Calculations on Ni2Pt5Co2Pd [P2/m] (uniaxially strained by +2% along [100]) with r2SCAN yield a density of states within about 0.2 eV of the Fermi level of 0.832 states/eV per atom, a spin polarisation near the Fermi level of -50.75 %, a largest spin moment on one atom of 2.230 μB, an energy relative to the unstrained cell of 4.296 meV/atom and a uniaxial stress, positive in tension of 4.963 GPa.
Calculations on NbErPb2O6 [Fm-3m] with PBEsol yield a density of states within about 0.2 eV of the Fermi level of 1.050 states/eV per atom, a spin polarisation near the Fermi level of -100 % and a largest spin moment on one atom of 2.852 μB.
Calculations on Al2Hf6O [P-3m1] with vdW-DF3-opt1 yield a density of states within about 0.2 eV of the Fermi level of 0.942 states/eV per atom.
Calculations on Ti5Ga3 [Cmmm] with TM yield a density of states within about 0.2 eV of the Fermi level of 0.902 states/eV per atom.
With HSE06, we obtain for ordered In0.5Ga0.5Se [P4/mmm] a density of states within about 0.2 eV of the Fermi level of 0.336 states/eV per atom and a mean Fermi velocity of 9.132 10⁵ m/s.
With mTASK, we obtain for InMnNb2 [P4/mmm] a density of states within about 0.2 eV of the Fermi level of 0.605 states/eV per atom and a mean Fermi velocity of 4.474 10⁵ m/s.
With rSCAN, we obtain for InBi [P4/mmm] (at 4 GPa) a density of states within about 0.2 eV of the Fermi level of 0.532 states/eV per atom.
Calculations on Cu2Mo [I4/mmm] with HSEsol yield a density of states within about 0.2 eV of the Fermi level of 0.525 states/eV per atom, a mean Fermi velocity of 6.405 10⁵ m/s, a shear modulus (Hill average) of 70.11 GPa, a Young's modulus (Hill average) of 188.3 GPa, an elastic constant C11 of 309.5 GPa and an elastic constant C12 of 141.9 GPa.
With PBEsol, we obtain for Ti4C3Sn [R-3m] a density of states within about 0.2 eV of the Fermi level of 0.411 states/eV per atom.
With r2SCAN, we obtain for Sc2PSe [Pmmn] a density of states within about 0.2 eV of the Fermi level of 0.331 states/eV per atom, a shear modulus (Hill average) of 63.77 GPa, a Young's modulus (Hill average) of 155.6 GPa, a Poisson's ratio (Hill average) of 0.220, a longitudinal speed of sound in a polycrystal of 6.483 km/s and a transverse speed of sound in a polycrystal of 3.883 km/s.
Calculations on Ni2Nb3 [P6_3/mmc] (fixed Nb3Pt2 cell) with HISS yield a density of states within about 0.2 eV of the Fermi level of 0.809 states/eV per atom.
With HSE06, we obtain for TiSb3P [Pm] (uniaxially strained by +1% along [010]) a density of states within about 0.2 eV of the Fermi level of 0.456 states/eV per atom, an energy relative to the unstrained cell of 0.768 meV/atom and a uniaxial stress, positive in tension of 1.006 GPa.
Calculations on InAg2CuLa4 [R-3m] with HSE06 yield a density of states within about 0.2 eV of the Fermi level of 0.589 states/eV per atom.
With PBEsol, we obtain for Fe5Hf [F-43m] (+2% biaxial strain parallel to (001)) a density of states within about 0.2 eV of the Fermi level of 0.837 states/eV per atom, a spin polarisation near the Fermi level of -20.77 %, a largest spin moment on one atom of 2.801 μB, a magnetocrystalline anisotropy (positive for an easy axis) of -0.030 meV/atom, a magnetocrystalline anisotropy per volume (positive for an easy axis) of -0.378 MJ/m³ and an orbital moment of the most magnetic element of 0.051 μB.
With r2SCAN, we obtain for Sc5Bi4S [I4/mmm] a density of states within about 0.2 eV of the Fermi level of 0.278 states/eV per atom.
Calculations on WSi [P2_13] (uniaxially strained by +3% along [111]) with HSE06 yield a density of states within about 0.2 eV of the Fermi level of 0.395 states/eV per atom.
With PBEsol, we obtain for PtMg2Ca [Cmcm] a density of states within about 0.2 eV of the Fermi level of 0.578 states/eV per atom.
With GFN1-xTB (tight binding), we obtain for Ge3Si4C3 [R3m] (at a pressure of 4.5 GPa) a density of states within about 0.2 eV of the Fermi level of 0.130 states/eV per atom.
With N12, we obtain for Au2Mo [Cmcm] (fixed MoPd2 cell) a density of states within about 0.2 eV of the Fermi level of 0.800 states/eV per atom.
With WC, we obtain for Pt2Ge3 [P-3m1] a density of states within about 0.2 eV of the Fermi level of 0.467 states/eV per atom.
With OFR2, we obtain for ordered Hf0.5Zr0.5B2 [P6/mmm] a density of states within about 0.2 eV of the Fermi level of 0.103 states/eV per atom.
Calculations on Nb3VC3 [R3m] with MS-PBEl yield a density of states within about 0.2 eV of the Fermi level of 0.462 states/eV per atom.
With BLYP, we obtain for Co3Fe2 [P3m1] (uniaxially strained by -1% along [0001]) a density of states within about 0.2 eV of the Fermi level of 1.379 states/eV per atom, a spin polarisation near the Fermi level of -12.19 % and a largest spin moment on one atom of 2.194 μB.
With r²SCAN+D3(BJ), we obtain for 1T'-TaTe2 [C2/m] (at 6 GPa) a density of states within about 0.2 eV of the Fermi level of 0.327 states/eV per atom.